DFT results

compound & symmetry & system & theory & result \\
\hline
Tm(OH)2Cl & Pnma, no. 62 & evaluated at temperature T = 300 K & r²SCAN+rVV10 & median relaxation time of heat-carrying phonons along the lowest-κ direction 28 ps \\
Mo2Si4O7(PO4)4 & P-1, no. 2 & evaluated at temperature T = 300 K & r²SCAN+U & median relaxation time of heat-carrying phonons along the lowest-κ direction 1.2 ps \\
Cs2Al2O(AsO4)2 & P-1 & at 300 K & r2SCAN & median relaxation time of heat-carrying phonons along the lowest-κ direction 5.9 ps \\
AuSiF6 & P-1 & at 300 K & r²SCAN+rVV10 & median τ of heat-carrying phonons along the κ_max direction 5.9 ps \\